- ordered Hf0.5Zr0.5O2 (Pc), C_O–Sr_Hf pair, polar orthorhombic phase, Hf and Zr in alternate (001) planes, charge +1, spin 1/2, on the O site with 2 Hf and 2 Zr at a mean 2.19 Å, about C1 symmetry, nucleus: Sr with 7 O at 2.26 to 3.08 Å, part of the defect, 3.13 Å from the atom with the most spin: PBEsol on HSE06 geometries (remark: this charge is never the stable one; the isotropic part lacks core polarization) isotropic ⁸⁷Sr hyperfine coupling constant 0.40 MHz, ⁸⁷Sr anisotropic hyperfine coupling b (A∥ = a + 2b) -0.08 MHz